DFT results

compound, system, theory, remark, harmonic wavenumber [cm-1], harmonic wavenumber with D in place of H [cm-1]
α-cristobalite SiO2(101) surface with 4.9 single silanol groups per nm², "band of the O-H stretch of OH bonded to Al and Si (mixed with the O-H stretch of weakly hydrogen-bonded OH bonded to Si; one mode per cell) at the reacting site after the step O-SiMe3* + Al2Me6 → O-Al2Me5* + SiMe4 (earlier: SiMe3(NMe2) binds at O-H and loses NMe2 as HNMe2), supercell cross-section 1.6 nm²", r²SCAN+rVV10, such values missed their lab check in r2SCAN+rVV10; the product may have lower forms, 3725, 2712